hexagonal AlHfZr6 (P-6m2), using the Ti6HfAl cell parameters; rev-vdW-DF2; calculated band gap 0.0 eV
15R-ZnS (R3m), -1.5% uniaxial strain along [1-100]; MS0; calculated band gap 2.8 eV; vs lab value: unstrained ZnS (phase not stated): band gap = 3.67 eV (direct)
cubic GaCuPtIr (F-43m); LDA; calculated band gap 0.0 eV
monoclinic Pt2SnHfSe8 (P2/m), uniaxial [100] strain of -1.2%; HSE06+D3(BJ); calculated band gap 0.5 eV
orthorhombic Sn2MgS2Se (Immm), using the MgPb2S2Se cell parameters; PBEsol (remark: doubtful: the gap is so narrow that the bands may be crossed or inverted); calculated band gap 0.1 eV
Cu2CdGeTe4 (I-42m), -1.6% uniaxial strain along [001]; PBEsol; calculated band gap 0.0 eV
monoclinic MoNbS4 (Pm); r²SCAN+D3(BJ); calculated band gap 0.0 eV
Sc3Al4Ge2 (P-62m), on the lattice of Y3Al4Ge2; HSE06; calculated band gap 0.0 eV
tetragonal Ta2PbO6 (P4/mmm), uniaxial [001] strain of +2.25%; r²SCAN0; calculated band gap 4.2 eV
RbNa2TeF (P4/mmm); SCAN; calculated band gap 2.0 eV
triclinic ZrNa2Cs2S3Se (P1); HSE06; calculated band gap 4.0 eV
In5PAsSb3 (Imm2); PBEsol; calculated band gap 0.0 eV